First-principles data

According to r²SCAN+rVV10, BaYAuSe3 (space group C2/m) has a volume of 27 Å³ per atom.